compound; symmetry; system; method; energy relative to the unstrained cell [meV/atom]; uniaxial stress, positive in tension [GPa]
S; P2_1/c, monoclinic; -3.6% axial strain in the [001] direction; PET-OMAD-S+D3(BJ) (machine-learned potential); 1.584; -0.682
stannite Cu2CdSnS4; -; -0.5% axial strain in the [110] direction; r2SCAN meta-GGA; 0.155; -0.395